Computed values

the AlAuTe₂(112̄0) surface in R3m (6.7 Å film) was studied in SevenNet-0 (machine-learned potential), where its surface formation energy equals 0.06 J/m2.
A 2D sheet of TiS₂ in P3̄m1 (2 layers) was studied in optB86b-vdW (remark: doubtful: the average over energy may be far from the value at the Fermi level itself, and can even change the other way), where its density of states within about 0.2 eV of the Fermi energy equals 0.148 states/eV per atom.
the ordered GaP₀.₄As₀.₆(100) surface in Imm2 (5.9 Å film) was studied in PBEsol, where its surface formation energy equals 0.81 J/m2.
Within PBEsol, NaLi7O4 in P-43m is found to have a calculated density of 2.115 g/cm^3, an average nearest-neighbor distance of 2.021 angstrom, a lattice constant a of 4.739 angstrom, an average distance d_avg from Na to the 4 nearest atoms of 2.150 angstrom and an average distance d_avg from Li to the 4 nearest atoms of 2.040 angstrom.
the delafossite CoPdO₂(112̄0) surface (8.4 Å film) was studied in r²SCAN (remark: doubtful: it includes the strain energy of another functional's geometry), where its surface formation energy equals 1.88 J/m2.
A neutral I vacancy in Mg2AlN2I in I-4m2 (30-atom cell) was studied in HSE03, where its calculated ε(lowest unoccupied) − ε(highest occupied) equals 0.471 eV, its total spin magnetic moment of the cell equals 0.981 μ_B and its maximum spin magnetic moment on a single atom equals 0.021 μ_B.
Within PBE, the (10-11) surface of Pd2Cu3 in R-3m (9.3 Å film) is found to have an average nearest-neighbor distance of 2.529 angstrom, a film thickness measured between the outermost atomic centers of 8.114 angstrom and a separation of the closest pair of atoms of 2.469 angstrom.
Within rev-vdW-DF2, ordered W₀.₅Mo₀.₅O₃ in Pm is found to have a lattice constant a of 3.842 angstrom, a lattice constant b of 3.740 angstrom, a c lattice constant of 7.292 angstrom, a calculated density of 6.128 g/cm^3, an average nearest-neighbor distance of 1.788 angstrom and a lattice parameter β (conventional cell) of 103.6 °.